Calculated properties

## Ge(110)-Cl surface, neutral Te atom on Ge's site, cell cross-section 1.36 nm² parallel to the surface
r²SCAN+rVV10 results
remark: this method missed its lab check; includes the strain of a crowded layer; the dopant has lost some of that site's bonds
segregation energy from the sixth atomic layer to the second atomic layer (negative if favourable): -1.42 eV

## bare InSb(110) surface, neutral Ge atom on In's site, cell cross-section 1.80 nm² parallel to the surface
RPBE//r²SCAN+rVV10 results
remark: r2SCAN+rVV10 missed its lab check; its electronic state is in doubt
segregation energy from the sixth atomic layer to the second atomic layer (negative if favourable): -0.02 eV